First-principles data

Q: What does r²SCAN ΔSCF give for Li_{Ga}-S_{N} in wurtzite GaN (No. 186) (charge -1, atom: Li with 3 N at 1.96 to 1.97 Å and 1 S at 2.22 Å, part of the defect) (remark: such values missed their lab check, which had only other elements)?
A: The Li 1s XPS chemical shift vs. Li on the Ga site (q = -2) is 0.52 eV, the Li 1s BE shift due to initial-state effects, relative to the Li-on-Ga defect at q = -2 is 0.69 eV and the Li 1s XPS shift due to final-state effects (referenced to lithium substituting for gallium in the -2 charge state) is -0.17 eV.